We ran HSE06-D3(BJ)//r2SCAN+rVV10 on bis(ethylbenzene)molybdenum adsorbed on a full inhibitor layer of (dimethylamino)trimethylsilane (bound by SiMe3(NMe2) + H* → SiC3H9* + C2H7N; 2.8 per nm²), less one molecule per cell, on a-SiO2 slab with 4.1 surface OH per nm² (slab cell with a surface area of 1.45 nm²) (remark: not checked against measurements; one patch of a glass that a learned potential made; the slab has a lower form) and found that its molecular adsorption energy (negative if bound) is -0.94 eV.
When Dy-doped monoclinic ZrO2 (P21/c) with Dy on 12.5% of cation sites and charge-compensating vacancies on 3.12% of O sites (σ = 0, single SQS configuration, Zr28Dy4O62) is calculated with r2SCAN+rVV10, the mean Bader charge of Dy is 2.20 e, the mean Bader charge of Zr is 2.67 e and the mean Bader charge of O is -1.35 e.
When the reaction Ru(EtCp)2 → C14H17Ru* + H* (by C-H scission; Ru(EtCp)2 = bis(ethylcyclopentadienyl)ruthenium) on bare WC(0001), ending in W (0.88 nm² cell) is calculated with rev-vdW-DF2//r2SCAN+rVV10 (remark: r2SCAN+rVV10 missed its lab check on barriers; crowded by its periodic images), the transition-state energy (relative to the separated reactants) is -2.47 eV.
We ran r2SCAN meta-GGA on an O atom (bonded to 2 In and 1 Ga; 2.51 Å from the defect) at interstitial H (charge -1; as H on metal; nearest metals In at 1.9 Å, In at 2.0 Å, In at 2.2 Å, Zn at 2.9 Å and In at 3.5 Å) in a-InGaZnO (In:Ga:Zn = 5:1:6) (remark: such values missed their lab check; a learned potential made the glass; usually not the lowest form at this charge; includes a lasting rearrangement of the glass) and found that its quadrupole coupling C_Q of ¹⁷O is 4.56 MHz and its field-gradient asymmetry η is 0.18.
When interstitial H in amorphous Ga-Zn oxide (Ga:Zn = 1:1) (162-atom sample no. 5) is calculated with r2SCAN meta-GGA (remark: a learned potential made the glass; not checked against measurements; the RPA puts such levels lower in energy), the transition level below conduction band (+1/-1, between each charge's most stable site, counting only the hydride at -1) is -0.47 eV and the transition level below conduction band (+1/-1, between each charge's most stable site) is -0.36 eV.
When the reaction AlH(dmap)* → AlH* + dmap* on Al/Ni-terminated NiAl(110) (dmap: 1-dimethylamino-2-propoxide) is calculated with RPBE//rev-vdW-DF2, the activation barrier from the adsorbed reactant is 1.66 eV.
We ran rev-vdW-DF2//r2SCAN+rVV10 on the reaction Ru(dmpd)2 → C14H21Ru* + H* (by C-H scission; Ru(dmpd)2 = bis(2,4-dimethylpentadienyl)ruthenium) on clean (001) surface of C54-type TiSi2 (slab cell with a surface area of 1.57 nm²) (remark: r2SCAN+rVV10 missed its lab check on barriers; a higher saddle may lie on the way; other bonds change too; the slab has a lower form) and found that its transition-state energy (relative to the separated reactants) is -2.35 eV.
We ran RPBE-D3//r2SCAN+rVV10 on AlMe3 adsorbed on bare rutile SnO2(110) (coverage 0.78 per nm², intact) (remark: not checked against measurements; the gap nearly closes, so it's sensitive to the cell and method; depends on the slab's thickness; at best metastable, as a reacted form is lower in r2SCAN+rVV10) and found that its adsorption energy (against half a free Al2Me6 molecule) is -1.03 eV.